First-principles data

We ran RPBE//rev-vdW-DF2 on the elementary step SiI* + * → I* + Si* on Mo(110) with 16.9 Si/nm² pre-adsorbed (in-plane cell area 1.12 nm²) (remark: the barrier may be too high, as the path starts above the reactants' lowest state; the saddle has no imaginary mode on a rigid slab) and found that its ETS − E(separately adsorbed products) is 0.39 eV.